Simulation summary

r2SCAN+rVV10 gives VReS4 [Pmma] (temperature: 300) a lattice thermal conductivity in its best direction at 300 K by the Boltzmann equation in r2SCAN of 81.26 W/(m K), a mean lattice thermal conductivity with one isotope of each element at 300 K by the Boltzmann equation in r2SCAN of 47.49 W/(m K), a share of the heat-carrying phonons' scattering that is by four-phonon collisions at 300 K by the Boltzmann equation in r2SCAN of 2.0 %, a free path beyond which half of the heat is carried at 300 K by the Boltzmann equation in r2SCAN of 166.6 nm, a lattice thermal conductivity along a at 300 K by the Boltzmann equation in r2SCAN of 3.13 W/(m K) and a lattice thermal conductivity along b at 300 K by the Boltzmann equation in r2SCAN of 81.26 W/(m K).
DFT (r2SCAN) predicts that trigonal In2AgCsTe4 [P3_121] has a lattice thermal conductivity in its best direction at 300 K by the Boltzmann equation in r2SCAN of 0.57 W/(m K).